HSE06@PBE run on monoclinic Be3CdO4 [Pm], +3% biaxial strain parallel to (001) (remark: doubtful: the step to a band edge, which was taken from another method's bands, may not hold here) finished: computed energy band gap = 3.47 eV
GLLB-SC run on rhombohedral SnZnS2 [R3m], -2.4% biaxial strain parallel to (0001) finished: computed energy band gap = 2.00 eV